Computed values

## Dy6Ni16Be7 [No. 225]
r²SCAN results
density: 8.71 g/cm³
energy above competing phases: 102 meV/atom
states at Fermi level: 0.43 per eV per atom

## Ga3O4 [No. 186]
r²SCAN results
density: 5.59 g/cm³
energy above competing phases: 60 meV/atom
cohesive energy: 4.78 eV/atom

## hibonite (calcium hexaaluminate)
r²SCAN results
density: 3.79 g/cm³
energy above competing phases: 3 meV/atom
cohesive energy: 6.41 eV/atom
lab value: density 3.78 g/cm³ (theoretical density)

## Ba2YO3 [No. 107]
r²SCAN+rVV10 results
density: 5.23 g/cm³
energy above competing phases: 64 meV/atom
cohesive energy: 5.90 eV/atom
states at Fermi level: 0.04 per eV per atom

## TaW3 [No. 63]
r²SCAN results
density: 18.64 g/cm³
energy above competing phases: 8 meV/atom
cohesive energy: 8.05 eV/atom
states at Fermi level: 0.33 per eV per atom

## Li3Zr12O8N8 [No. 10]
r²SCAN results
density: 6.11 g/cm³
energy above competing phases: 93 meV/atom
cohesive energy: 6.74 eV/atom
states at Fermi level: 0.32 per eV per atom

## Sc2ZrC2Bi2 [No. 160]
r²SCAN+D4 results
density: 7.35 g/cm³
energy above competing phases: 134 meV/atom
states at Fermi level: 0.16 per eV per atom

## Zr6Pd16Si7 [No. 160]
r²SCAN results
density: 8.91 g/cm³
energy above competing phases: 178 meV/atom
cohesive energy: 5.27 eV/atom
states at Fermi level: 0.47 per eV per atom

## boron thiophosphate (BPS4) [No. 82]
r²SCAN+rVV10 results
density: 2.52 g/cm³
energy above competing phases: -18 meV/atom
cohesive energy: 4.04 eV/atom
lab value: BPS4 (α, orthorhombic, I222): density 2.12 g/cm³ (calculated from measured lattice parameters, X-ray)

## indium(I) chloride (InCl) [No. 129]
r²SCAN+rVV10 results
density: 4.39 g/cm³
energy above competing phases: 34 meV/atom
cohesive energy: 2.96 eV/atom
lab value: InCl (P213): cohesive energy 2.95 eV per atom; InCl (cubic, P213): density 4.19 g/cm³ (298 K)

## olivine-type Mg2GeS4
r²SCAN results
density: 2.87 g/cm³
energy above competing phases: -38 meV/atom
cohesive energy: 3.90 eV/atom

## BiAlSn6O16 [No. 8]
r²SCAN results
density: 7.01 g/cm³
energy above competing phases: 35 meV/atom
cohesive energy: 4.81 eV/atom

## CeNiRhAs2 [No. 129]
r²SCAN results
density: 8.69 g/cm³
energy above competing phases: -17 meV/atom
cohesive energy: 4.95 eV/atom
states at Fermi level: 0.49 per eV per atom

## Ti5Ta4Sn4C6 [No. 156]
GGA-PBEsol results
density: 9.37 g/cm³
energy above competing phases: -8 meV/atom
states at Fermi level: 0.52 per eV per atom

## TlMoReO7 [No. 36]
r²SCAN+U+rVV10 results
density: 6.82 g/cm³
energy above competing phases: 13 meV/atom

## Sr16Ca7HfGeW7O48 [No. 1]
r²SCANh results
density: 5.99 g/cm³

## Mo4CrGe3 [No. 140]
r²SCAN results
density: 9.22 g/cm³
energy above competing phases: 21 meV/atom
cohesive energy: 4.82 eV/atom
states at Fermi level: 0.50 per eV per atom

## Mg6ScZr5N12 [No. 13]
r²SCAN results
density: 4.96 g/cm³
energy above competing phases: 39 meV/atom
cohesive energy: 5.72 eV/atom
states at Fermi level: 0.23 per eV per atom

## Ba3AlO3NHF [Pnma]
r²SCAN+rVV10 results
density: 5.47 g/cm³
energy above competing phases: 27 meV/atom
cohesive energy: 5.36 eV/atom

## Be4SeS3 [No. 215]
r²SCAN+rVV10 results
density: 2.93 g/cm³
energy above competing phases: 12 meV/atom
cohesive energy: 4.59 eV/atom

## Sc5N4 [R-3m]
r²SCAN+rVV10 results
density: 4.04 g/cm³
energy above competing phases: 16 meV/atom
cohesive energy: 6.48 eV/atom
states at Fermi level: 0.29 per eV per atom

## La3SiN4 [No. 140]
r²SCAN results
density: 6.57 g/cm³
energy above competing phases: 77 meV/atom
cohesive energy: 5.91 eV/atom
states at Fermi level: 0.15 per eV per atom

## Zr11N12 [No. 164]
r²SCAN results
density: 6.94 g/cm³
energy above competing phases: 58 meV/atom
cohesive energy: 7.06 eV/atom
states at Fermi level: 0.26 per eV per atom

## Hg2ScIn3Sn2S12 [C2/m]
r²SCAN+rVV10 results
density: 5.00 g/cm³
energy above competing phases: 31 meV/atom
cohesive energy: 3.63 eV/atom